First-principles data

r²SCAN+rVV10 predicts that L12 TiPd3 [Pm-3m, No. 221] has a mean Fermi velocity of 2.311 10⁵ m/s.
PBEsol predicts that Cu3Au-type PtCu3 ((001) in-plane biaxial strain of +1.2%) (remark: doubtful) has a mean Fermi velocity of 5.681 10⁵ m/s.